Computed values

When Nb on Mo's site beside P on S's site in free-standing monolayer 2H-MoS2 is calculated with hybrid DFT (HSE06) (remark: such sites, shapes and spins missed their lab check), the QB(P) at q = -1 is -0.49 e, the spin magnetic moment per supercell, charge state -2 is 0.0 μ_B, the Nb–S bond length to the nearest neighbor (q = -2) is 2.44 Å, the QB(Nb) at q = -2 is 1.63 e, the P–Mo bond length to the nearest neighbor (q = -2) is 2.44 Å and the QB(P) at q = -2 is -0.57 e. We ran r2SCAN+rVV10 on a neutral P atom on N's site in clean InN(0001)-2×2 with In adatoms (1.30 nm² cell) and found that its q_Bader(P), sixth atomic layer is -1.10 e.